First-principles data

## amorphous InGaZnO4, O atom (neighbours Ga at 1.87 Å (which has 5 O), Ga at 1.91 Å (4 O), In at 2.19 Å (5 O), In at 2.38 Å (6 O)), defect-free, quenched sample 3, 1 eV broadening, energy scale calibrated to ZnO's measured peak
r2SCAN with a full core hole results
remark: such values missed their lab check; a learned potential made the glass
onset of the O K-edge absorption (where the cross-section reaches 0.25 Mb): 532.55 eV
centroid of the O K-edge absorption (over 528 to 548 eV): 538.87 eV
peak energy of the O K-edge absorption (1st of 3 peaks): 534.4 eV
peak energy of the O K-edge absorption (2nd of 3 peaks): 539.4 eV
peak energy of the O K-edge absorption (3rd of 3 peaks): 541.1 eV